Calculated properties

HSE06 predicts that Al12 Cd1 O24 Se2 Sr7 (R3m) has a calculated electronic band gap Eg with SOC included of 3.80 eV, a calculated density of 3.33 g/cm^3 and an energy above the convex hull of competing phases of 17 meV atom⁻¹.
r2SCANh predicts that Bi8 La1 O28 Ta4 Y3 (P2/m) has a calculated electronic band gap Eg with SOC included of 2.92 eV, a calculated density of 8.39 g/cm^3 and an energy above the convex hull of competing phases of 68 meV atom⁻¹.
HSE06 predicts that Mg32 Nb15 O72 Ta1 (P3) has a calculated electronic band gap Eg with SOC included of 5.27 eV.
HSE06 (with r2SCAN's spin-orbit coupling added) predicts that CaTe2O5 (P21/c) (gap: HSE06, wavelength: 589, thickness: 500) has a calculated electronic band gap Eg with SOC included of 4.59 eV and a calculated lowest direct gap minus fundamental gap (SOC included) of 0.10 eV.
r2SCANh predicts that Bi7 In1 O44 Ti16 (P1) has a calculated electronic band gap Eg with SOC included of 3.36 eV, a calculated density of 6.13 g/cm^3 and an energy above the convex hull of competing phases of 18 meV atom⁻¹.
r2SCANh predicts that Ga1 In7 O28 Si8 (C2) has a calculated electronic band gap Eg with SOC included of 4.66 eV, a calculated density of 5.00 g/cm^3 and an energy above the convex hull of competing phases of 11 meV atom⁻¹.
HSE06 gives Ca14 Hg1 O16 Zn1 (P4/mmm) a calculated electronic band gap Eg with SOC included of 2.72 eV, a calculated density of 4.14 g/cm^3 and an energy above the convex hull of competing phases of 46 meV atom⁻¹.
HSE06 predicts that Sc31AsO64 (Cm) has a calculated electronic band gap Eg with SOC included of 4.24 eV.
HSE06 predicts that O24 Pb7 Sr1 Ti8 (Pm-3m) has a calculated electronic band gap Eg with SOC included of 2.66 eV, a calculated density of 7.95 g/cm^3 and an energy above the convex hull of competing phases of 41 meV atom⁻¹.
HSE06 gives F8 O24 S7 Te1 Tl8 (Cm) a calculated electronic band gap Eg with SOC included of 4.12 eV, a calculated density of 4.87 g/cm^3 and an energy above the convex hull of competing phases of 46 meV atom⁻¹.
HSE06 gives O32 Pb7 Si1 Ti8 (Fmm2) a calculated electronic band gap Eg with SOC included of 2.70 eV, a calculated density of 7.07 g/cm^3 and an energy above the convex hull of competing phases of 123 meV atom⁻¹.
HSE06 predicts that F8 Na1 O24 S8 Tl7 (Cm) has a calculated electronic band gap Eg with SOC included of 5.93 eV, a calculated density of 4.49 g/cm^3 and an energy above the convex hull of competing phases of 8 meV atom⁻¹.
HSE06 gives As1 Nb15 O64 Sr24 (R3m) a calculated electronic band gap Eg with SOC included of 5.83 eV.
HSEsol gives Cd3 Pb1 Te12 Zn8 (P1) a calculated electronic band gap Eg with SOC included of 1.23 eV, a calculated density of 5.87 g/cm^3 and an energy above the convex hull of competing phases of 48 meV atom⁻¹.
r2SCANh predicts that Bi3 O36 Sb1 Ta12 (Cm) has a calculated electronic band gap Eg with SOC included of 3.92 eV, a calculated density of 8.48 g/cm^3 and an energy above the convex hull of competing phases of 23 meV atom⁻¹.
r2SCANh gives CaMg26Se27 (Fm-3m) a calculated electronic band gap Eg with SOC included of 2.95 eV, a calculated density of 4.18 g/cm^3 and an energy above the convex hull of competing phases of 16 meV atom⁻¹.
HSE06 predicts that O48 Sc1 Sr16 Ta8 Y7 (I4/m) has a calculated electronic band gap Eg with SOC included of 5.29 eV.
HSEsol predicts that In7SbAs8S32 (I-4) has a calculated electronic band gap Eg with SOC included of 1.65 eV, a calculated density of 3.44 g/cm^3 and an energy above the convex hull of competing phases of 100 meV atom⁻¹.
r2SCANh gives Ba8Ca7La8Bi8CdO48 (C2/m) a calculated electronic band gap Eg with SOC included of 3.44 eV, a calculated density of 6.86 g/cm^3 and an energy above the convex hull of competing phases of 16 meV atom⁻¹.
r2SCANh gives Ag16 Cd8 Ge1 S32 Si7 (Cm) a calculated electronic band gap Eg with SOC included of 2.12 eV, a calculated density of 4.56 g/cm^3 and an energy above the convex hull of competing phases of 1 meV atom⁻¹.
HSEsol predicts that Br32 Cd7 Hg1 In16 (C2/m) has a calculated electronic band gap Eg with SOC included of 2.37 eV, a calculated density of 4.98 g/cm^3 and an energy above the convex hull of competing phases of 34 meV atom⁻¹.
HSE06 predicts that In8As7P (F-43m) has a calculated electronic band gap Eg with SOC included of 0.34 eV, a calculated density of 5.44 g/cm^3 and an energy above the convex hull of competing phases of 3 meV atom⁻¹.
HSE06 gives Cu15 Li1 O16 Sr8 (C2/m) a calculated electronic band gap Eg with SOC included of 3.25 eV, a calculated density of 5.40 g/cm^3 and an energy above the convex hull of competing phases of 12 meV atom⁻¹.
HSE06 gives Zr8Mo15TeO64 (Cm) a calculated electronic band gap Eg with SOC included of 4.15 eV.
r2SCANh gives Ca8Ti15GeO40 (Cm) a calculated electronic band gap Eg with SOC included of 4.23 eV, a calculated density of 3.57 g/cm^3 and an energy above the convex hull of competing phases of 34 meV atom⁻¹.
HSE06 gives O48 Pb15 Zn1 Zr16 (Imm2) a calculated electronic band gap Eg with SOC included of 3.74 eV and a calculated density of 7.76 g/cm^3.
HSE06+D3 predicts that Ge1 O40 Pd8 Se15 (P1) has a calculated electronic band gap Eg with SOC included of 2.71 eV, a calculated density of 5.02 g/cm^3 and an energy above the convex hull of competing phases of 46 meV atom⁻¹.
r2SCANh predicts that Ca1 Hg7 S16 Zn8 (P1) has a calculated electronic band gap Eg with SOC included of 1.62 eV, a calculated density of 5.66 g/cm^3 and an energy above the convex hull of competing phases of 77 meV atom⁻¹.
HSEsol gives Cl40 Mg1 Tl24 Zn7 (I-4m2) a calculated electronic band gap Eg with SOC included of 3.74 eV, a calculated density of 5.72 g/cm^3 and an energy above the convex hull of competing phases of 4 meV atom⁻¹.
r2SCANh predicts that Ga24 Ge5 O48 Zr1 (P2/m) has a calculated electronic band gap Eg with SOC included of 4.12 eV, a calculated density of 5.65 g/cm^3 and an energy above the convex hull of competing phases of 15 meV atom⁻¹.
HSE06 predicts that Cs8Mg3Sn(SeO4)8·24H2O (P-1) has a calculated electronic band gap Eg with SOC included of 4.47 eV.
HSEsol predicts that Cd12Zn3SnSe16 (I-43m) has a calculated electronic band gap Eg with SOC included of 1.06 eV and a calculated density of 5.57 g/cm^3.